Calculated properties

reaction Ru(hfac)2(CO)* → Ru(hfac)(CO)* + hfac* on Ru(0001), hfac: hexafluoroacetylacetonate; rev-vdW-DF2 (remark: this method missed its lab check; the saddle has no imaginary mode on a rigid slab); energy barrier for the surface reaction from the adsorbed initial state 1.05 eV
the reaction MoH2(EtCp)2* → MoH2(EtCp)* + (EtCp)* on Mo(110); optB88-vdW//rev-vdW-DF2 (remark: the same calculation in rev-vdW-DF2 missed its lab check; it probably has a faster way to split); energy barrier for the surface reaction from the adsorbed initial state 0.28 eV; transition-state energy referenced to the vapour-phase reactant -4.31 eV